When In2TeO6 (space group Pnnm) is calculated with r²SCAN, the volume is 13 Å³/atom.